Computed values

Formula & Space group & Theory & Result \\
\hline
cubic CaY$_{12}$Co$_6$ & No. 204 & DFT (r2SCAN) & density of states at the Fermi level 0.66 per eV per atom \\
MnIrGe2 & C2/m & DFT (r2SCAN) & mass density 10.4 g/cc \\
triclinic FrTlS$_4$ & No. 1 & r²SCAN+rVV10 & 6s orbital population per Tl atom (occupied states) 1.9; occupied Tl 6s band centre relative to the VBM -4.62 eV; 6p orbital population per Tl atom (occupied states) 1.0; 3p orbital population per S atom (occupied states) 4.4; occupied S 3p band centre relative to the VBM -3.18 eV \\
VC10N2H8F3 & I222 & r²SCAN+SOC & V orbital moment for magnetization along the b axis -0.041 μB; V orbital moment for magnetization along the a axis -0.031 μB \\